Computed values

At the r²SCAN level, Ta substituting for Ti at the (113) twin boundary in C54 TiSi2 (substituting for Ti 2.0 Å from the boundary plane, one solute atom per 0.72 nm², with a the shortest axis and c the longest) (remark: not checked against measurements) shows a segregation energy relative to a substitutional site in bulk TiSi2 (negative = favorable segregation) of 0.27 eV.